amorphous oxide with a metal composition of In:Ga:Zn = 1:2:1, O atom (bonded to 2 Ga and 1 Zn; 3.37 Å from the defect) at an O vacancy holding one H (charge -1; as H on metal; the missing O was bonded to 2 Ga and 1 Zn; nearest metals Ga at 1.4 Å, Ga at 2.1 Å, Zn at 2.6 Å, Ga at 2.9 Å and Ga at 3.1 Å) by LAK on r²SCAN geometries (remark: such values missed their lab check; a learned potential made the glass; it may ionize in a larger cell; metals trap two of the electrons, and in HSE06 such forms are almost never as stable as charge +1) -> quadrupole coupling C_Q of ¹⁷O 5.14 MHz
hexagonal La2O3, nickel replacing lanthanum (Ni_La), total spin moment of 2 μB in the -1 charge state and 1 μB in the -2 charge state, with a metastable structure in the -1 charge state by DD-r²SCAN + one-dimensional multiphonon theory with HSE06 coupling (remark: it has rearranged away from the named sites; such values missed their lab check badly, and real capture can be far faster) -> direct multiphonon capture cross-section at 300 K (electron capture at charge -1) 3.9e-18 cm²
an O vacancy with added F near the interface of amorphous La2O3 on amorphous SiO2, 1.8 Å into the amorphous La2O3 from interface 1 by HISS (remark: one site in one model; a metastable level in HSE06; the glass itself may hold the carrier; includes a wider rearrangement of the stack; the same calculation in HSE06 missed its lab check) -> transition level above valence band of amorphous La2O3 (+1/0) 4.86 eV
Langmuir–Hinshelwood step H2O2* + Cl* → OOH* + HCl* on the (111) surface of Rh precovered with 6.0 Cl per nm², supercell area of 1.01 nm² by r²SCAN+rVV10//rev-vdW-DF2 (remark: the same calculation in rev-vdW-DF2 missed its lab check on clean surfaces' barriers; an adsorbed state may be short-lived; only an estimate, as no saddle converged; the slab's lower magnetic state isn't used; the top lies below the separated reactants or products) -> activation barrier from the separately adsorbed reactants 0.99 eV, reverse activation barrier from the separately adsorbed products -0.10 eV
aqueous [VO(HPO4)(H2O)4] complex, distorted octahedral, doublet, ligand bound by 1 phosphoryl O, protonated at phosphoryl O; ligand, in any protonation state: phosphate by ωB97M-V/SMD//B3LYP-D4 with no outer waters -> intrinsic atomic orbital charge on V 1.43 e, intrinsic atomic orbital charge on the HPO4 ligand -1.41 e, mean intrinsic atomic orbital charge per water ligand 0.13 e, intrinsic atomic orbital charge on the oxo ligand -0.52 e, intrinsic atomic orbital charge on the most positive H 0.447 e, spin population on V 1.11
the reaction Sc(acac)3* + H* → Sc(acac)2* + Hacac* on Al/Sc-terminated Al3Sc(111) precovered with 6.9 H per nm², 2.03 nm² cell, Hacac: acetylacetone (enol), acac: acetylacetonate by harmonic transition-state theory on r²SCAN+rVV10//rev-vdW-DF2 (remark: the same calculation in rev-vdW-DF2 missed its lab check on clean surfaces' barriers; the saddle has no imaginary mode on a rigid slab; the layer rearranges into a higher form than its reference, and a lower one may exist; the search may have missed a lower arrangement of the layer; the barrier may be too low, as DFT didn't follow the whole path; DFT didn't follow the whole path; may be too fast, as any rise to the separated fragments isn't counted) -> log10 of the forward rate constant in s⁻¹ (200 °C, per site at unit coverages) -13.1, log10 of the forward rate constant in s⁻¹ (300 °C, per site at unit coverages) -8.5, log10 of the forward rate constant in s⁻¹ (400 °C, per site at unit coverages) -5.4
tetragonal SrTiO3 [I4/mcm], Mo on Ti's site, net spin 0 μB at charge +2 and 1 μB at charge +1 by r²SCAN (remark: depends on the cell's size; may include a distortion of the host itself; such energies were too low in their lab check) -> vertical photoionization energy (electron release from charge +1) 1.07 eV, vertical emission energy if radiative (hole capture at charge +1) 1.23 eV
Al3InAs4 [P-43m], rhodium replacing aluminum (Rh_Al), ordered alloy by DD-RSH-CAM -> emission width at 300 K (electron capture at charge +1) 0.21 eV